- Ti2NbN3 (space group C2/m): DFT (PBEsol) (remark: doubtful: it includes the strain energy of another functional's geometry) ΔE_f -1.74 eV per atom
- rhombohedral Al2TeSe (space group R3m, No. 160), neutral lithium interstitial, 28-atom cell: PBE+D3 (remark: doubtful) net magnetic moment of the simulation cell (spin only) 0.056 Bohr magnetons, largest atomic spin magnetic moment 0.007 Bohr magnetons
- monoclinic In3GaP3As (space group Pm, No. 6): DFT (PBE) formation energy referenced to the Amm2 phases of In4P3As and Ga4P3As 22.07 meV/atom
- L12 CuNi3: DFT (PBEsol) D_calc 9.409 g/cm3, mean nearest-neighbour (NN) spacing 2.464 Å, average distance from Cu to its 12 nearest neighbors 2.464 Å, average distance from Ni to its 12 nearest neighbors 2.464 Å
- sinoite (disilicon dinitride oxide), (010) surface plane, 11.0 Å film: PBE0@PBE VBM depth below vacuum 7.92 eV
- monoclinic Cs2Ge2I3Br3 (space group Cm, No. 8): PET-OMat-S+D3(BJ) (machine-learned potential) VRH shear modulus G 7.54 GPa, polycrystalline Young's modulus (Hill) 19.19 GPa, highest phonon frequency at q = 0 for the cell used in the calculation 187.7 cm⁻¹
- orthorhombic tridymite (SiO2) (space group C2221), (110) surface, 4.4 Å film: HSE06@PBE calculated E_gap 7.24 eV; vs lab value: bulk SiO2 (amorphous, fused silica): band gap = 8.9 eV
- hexagonal TaVN2 (space group P-6m2, No. 187), neutral vacancy on the vanadium sublattice, 36-atom cell: revTPSS average DOS within approximately ±0.4 eV of the Fermi level 0.273 states/eV per atom
- trigonal TaWS2Se2 (space group P3m1, No. 156), neutral interstitial sulfur, 24-atom cell, from the pure elements: DFT (r2SCAN) (remark: doubtful: it includes the strain energy of another functional's geometry) formation enthalpy 1.87 eV
- rhombohedral ZnSiN2 (zinc silicon nitride) (space group R3m, No. 160), (11-20) surface plane, 4.6 Å film: PW91 EA 4.41 eV
- open-framework elemental silicon (Si24) (space group Cmcm, No. 63), neutral single vacancy (site 3 of 3), 36-atom cell: hybrid DFT (HSE06) calculated largest gap near E_F 0.292 eV, calculated HOMO-LUMO gap 0.292 eV; vs lab value: undoped Si (open-framework Si24, Cmcm): band gap = 1.3 eV (quasidirect)
- ZrTiSi4 (space group F222): RPBE average DOS within approximately ±0.4 eV of the Fermi level 0.341 states/eV per atom